Simulation summary

At the r2SCAN+rVV10 level, a film of barium stannate (110) [Pm-3m] on lanthanum oxytelluride (103) [I4/mmm] shows an interfacial work of separation of 1.53 J/m2, a shortest nearest-neighbour distance across the interface of 2.11 Å and an interfacial dipole energy of 0.680 eV.
At the r2SCAN+rVV10 level, a film of lithium sulfide (111) [Fm-3m] on lithium chloride (100) [Fm-3m] shows an interfacial work of separation of 0.389 J/m2, a shortest nearest-neighbour distance across the interface of 2.43 Å and an interfacial dipole energy of -0.701 eV.
According to r2SCAN+rVV10, a film of lead sulfide (111) [Fm-3m] on GST124(0001) [R-3m] has an interfacial work of separation of 0.325 J/m2, a shortest nearest-neighbour distance across the interface of 3.48 Å and an interfacial dipole energy of -0.216 eV.
According to r2SCAN+rVV10, a film of tungsten(110) [Pm-3n] on AlInAs2(100) [P-4m2] [zincblende (110)] (remark: this method failed a lab check: work of separation) has an interfacial work of separation of 3.20 J/m2.
According to r2SCAN+rVV10, the Ti-terminated Ti2SC(0001)/nickel(111) interface has an interfacial work of separation of 4.97 J/m2, a work of adhesion (lesser of the work of separation and twice the metal surface energy) of 4.94 J/m2 and a film–substrate separation of 2.16 Å.
According to r2SCAN+rVV10, P63mc CuI(11-20) on C2/c BiVO4(010) has an interfacial work of separation of 0.463 J/m2, a shortest nearest-neighbour distance across the interface of 1.95 Å and an interfacial dipole energy of -0.292 eV.
At the r2SCAN+rVV10 level, P63/mmc MoTe2(0001) on I-42m Cu2ZnSiTe4(001) shows an interfacial work of separation of 0.371 J/m2, a shortest nearest-neighbour distance across the interface of 2.59 Å and an interfacial dipole energy of -0.376 eV.
At the r2SCAN+rVV10 level, the TiO2-terminated strontium titanate (001)/iridium(111) interface (remark: this method failed a lab check: a work of adhesion's change between two substrates) shows an interfacial work of separation of 1.52 J/m2, a work of adhesion (lesser of the work of separation and twice the metal surface energy) of 1.52 J/m2 and a Young's contact angle of 118 °.
According to r2SCAN+rVV10, a film of germanium nitride (10-10) [P31c] on cobalt aluminate (110) [Fd-3m] has an interfacial work of separation of 2.41 J/m2, a shortest nearest-neighbour distance across the interface of 1.74 Å and an interfacial dipole energy of 0.200 eV.
According to r2SCAN+rVV10, a film of GeAsSe(001) [Pnna] on HZO(001) [P-1] [baddeleyite (001)] has an interfacial work of separation of 0.527 J/m2, a shortest nearest-neighbour distance across the interface of 2.81 Å and an interfacial dipole energy of -0.812 eV.
According to r2SCAN+rVV10, a film of tellurium(10-10) [P3_121] on cadmium selenide (11-20) [P6_3mc] has an interfacial work of separation of 0.216 J/m2, a shortest nearest-neighbour distance across the interface of 3.25 Å and an interfacial dipole energy of -0.180 eV.
At the r2SCAN+rVV10 level, Pbcn CaNb2O6(010) on F-43m SiC(110) shows an interfacial work of separation of 2.19 J/m2, a shortest nearest-neighbour distance across the interface of 1.67 Å and an interfacial dipole energy of -0.667 eV.
At the r2SCAN+rVV10 level, a film of titanium(III) oxide (01-12) [R-3c] on AlGaN2(100) [Pmc2_1] [wurtzite (11-20)] (remark: this method failed a lab check: work of separation) shows an interfacial work of separation of 2.97 J/m2.
At the r2SCAN+rVV10 level, a film of bismuth(01-12) [R-3m] on ruthenium diantimonide (110) [Pnnm] (remark: this method failed a lab check: work of separation) shows an interfacial work of separation of 0.617 J/m2.
At the r2SCAN+rVV10 level, a film of potassium bismuthide (0001) [P6_3/mmc] on cesium hexachloroplatinate (111) [Fm-3m] shows an interfacial work of separation of 0.580 J/m2, a shortest nearest-neighbour distance across the interface of 2.85 Å and an interfacial dipole energy of -2.50 eV.
At the r2SCAN+rVV10 level, a film of Ti3InN(110) [Pm-3m] on zirconium silicon sulfide (001) [P4/nmm] shows an interfacial work of separation of 2.38 J/m2, a shortest nearest-neighbour distance across the interface of 2.35 Å and a V_CPD of -1.32 eV.
At the r2SCAN+rVV10 level, P63/mmc MoSe2(0001) on I41/a BaWO4(001) shows an interfacial work of separation of 0.300 J/m2, a shortest nearest-neighbour distance across the interface of 3.11 Å and an interfacial dipole energy of 0.0306 eV.
At the r2SCAN+rVV10 level, a film of ruthenium aluminide (100) [Pm-3m] on terbium arsenide (100) [Fm-3m] shows an interfacial work of separation of 4.19 J/m2, a shortest nearest-neighbour distance across the interface of 2.54 Å and a V_CPD of 0.638 eV.
At the r2SCAN+rVV10 level, a film of palladium silicide (0001) [P-62m] on rhodium silicide (111) [P2_13] shows an interfacial work of separation of 4.19 J/m2, a shortest nearest-neighbour distance across the interface of 2.41 Å and a V_CPD of -0.332 eV.
According to r2SCAN+rVV10, Im-3m Na(110) on Pm-3m TmAu(110) has an interfacial work of separation of 1.01 J/m2, a shortest nearest-neighbour distance across the interface of 2.91 Å and a V_CPD of -0.761 eV.
At the r2SCAN+rVV10 level, a film of aluminum carbide (0001) [R-3m] on lithium oxide (111) [Fm-3m] shows an interfacial work of separation of 1.59 J/m2, a shortest nearest-neighbour distance across the interface of 2.06 Å and an interfacial dipole energy of 3.00 eV.
At the r2SCAN+rVV10 level, Im-3m Ta(100) on I41/a CaWO4(001) (remark: this method failed a lab check: work of separation) shows an interfacial work of separation of 2.19 J/m2.
According to r2SCAN+rVV10, P63/mcm Zr5Al3C(10-11) on P-3m1 Sm2O2Se(01-11) (remark: this method failed a lab check: work of separation) has an interfacial work of separation of 1.33 J/m2.
According to r2SCAN+rVV10, the SrO-terminated strontium titanate (001)/platinum(111) interface (remark: this method failed a lab check: a work of adhesion's change between two substrates) has an interfacial work of separation of 1.04 J/m2, a work of adhesion (lesser of the work of separation and twice the metal surface energy) of 1.04 J/m2 and a Young's contact angle of 120 °.
At the r2SCAN+rVV10 level, a film of cobalt aluminide (110) [Pm-3m] on aluminum(110) [Fm-3m] shows an interfacial work of separation of 3.69 J/m2, a shortest nearest-neighbour distance across the interface of 2.41 Å and a V_CPD of 0.831 eV.
According to r2SCAN+rVV10, the rutile-structured titanium dioxide (101)/ruthenium(0001) interface (remark: this method failed a lab check: a work of adhesion's change between two substrates) has an interfacial work of separation of 1.74 J/m2, a work of adhesion (lesser of the work of separation and twice the metal surface energy) of 1.74 J/m2 and a Young's contact angle of 118 °.
At the r2SCAN+rVV10 level, Fm-3m Yb(100) on P-62m TaN(10-11) shows an interfacial work of separation of 2.27 J/m2, a shortest nearest-neighbour distance across the interface of 2.43 Å and a V_CPD of -1.39 eV.
At the r2SCAN+rVV10 level, a film of copper monotelluride (001) [Pmmn] on cadmium selenide (11-20) [P6_3mc] (remark: this method failed a lab check: work of separation) shows an interfacial work of separation of 0.218 J/m2.
According to r2SCAN+rVV10, the WC-terminated ditungsten carbide (110)/CuZn(110) interface has an interfacial work of separation of 3.23 J/m2, a work of adhesion (lesser of the work of separation and twice the metal surface energy) of 3.23 J/m2, a Young's contact angle of 0 ° and a film–substrate separation of 1.53 Å.
According to r2SCAN+rVV10, a film of SrMg2As2(0001) [P-3m1] on AlInP2(100) [P-4m2] [zincblende (110)], lattice match 2 has an interfacial work of separation of 0.919 J/m2, a shortest nearest-neighbour distance across the interface of 2.47 Å and an interfacial dipole energy of -1.29 eV.
At the r2SCAN+rVV10 level, a film of Zr5Si3(10-10) [P6_3/mcm] on cobalt disilicide (111) [Fm-3m] shows an interfacial work of separation of 3.78 J/m2, a shortest nearest-neighbour distance across the interface of 2.55 Å and a V_CPD of -1.60 eV.
According to r2SCAN+rVV10, a film of yttrium disilicide (10-10) [P6/mmm] on cobalt(10-10) [P6_3/mmc] has an interfacial work of separation of 3.45 J/m2, a shortest nearest-neighbour distance across the interface of 2.24 Å and a V_CPD of -0.200 eV.